Simulation summary

Calculations on Zn2Al2S5 in P21 with r2SCAN meta-GGA yield a ΔH_f of -1.15 eV per atom.
Calculations on La4TaN5 in I4/m, tetragonal with r2SCAN meta-GGA yield a ΔH_f of -1.41 eV per atom.
With HSE06 hybrid DFT, we obtain for Bi2Ge3O9 in P63/m, hexagonal a ΔH_f of -1.54 eV per atom.
Calculations on Ca2MgWO6 in P21/c, monoclinic with HSE06 hybrid DFT yield a ΔH_f of -2.80 eV per atom.
Calculations on Mg3ZnS4 in Pmn21 with r²SCAN+rVV10 yield a ΔH_f of -1.47 eV per atom.
Calculations on LaNi5Ge2 in Immm with r2SCAN meta-GGA yield a ΔH_f of -0.37 eV per atom.
Calculations on pyrochlore Tl2Ir2O7 with r2SCAN meta-GGA yield a ΔH_f of -0.93 eV per atom.
With HSE06 hybrid DFT, we obtain for perovskite HoScO3 a ΔH_f of -3.71 eV per atom.